1. Ag4 Al1 Ca1 Zn2 (space group R-3m): r²SCAN distance between the nearest silver and aluminum atoms 2.56 Å, distance between the nearest silver and zinc atoms 2.64 Å, distance between the nearest calcium and silver atoms 3.11 Å
2. Cr1 F6 Fe1 In1 (space group C2): r2SCAN+U ΔE_hull 43 meV per atom, density 3.80 g cm⁻³